ZrB2 contact on Si(111)
functional: r2SCAN meta-GGA
γ_int: 1.75 J/m^2

P63/mmc Zr(0001) on R-3m RbLuO2(0001)
functional: r2SCAN+rVV10
shortest film–substrate distance: 4.00 angstrom
interface dipole: 2.84 eV

P4/nmm PrSF(001) on Fm-3m Li2S(111)
functional: r2SCAN+rVV10 with HSE06 band edges
remark: 4f levels left out
barrier height for holes going from PrSF to Li2S: -1.02 eV
barrier height for electrons going from Li2S to PrSF: -3.26 eV

V3Ba on top of HfO2
functional: r2SCAN with HSE06 band edges
remark: a learned potential made the glass; doubtful
Schottky barrier to the valence band: 4.498 eV